rev-vdW-DF2 gives CH<sub>3</sub>CCHCCH<sub>2</sub> on Al-terminated Ni<sub>2</sub>Al<sub>3</sub>(10-11) a shortest bond from adsorbate C to surface Al of 2.02 Å and a longest C-C bond length within the adsorbate of 1.53 Å.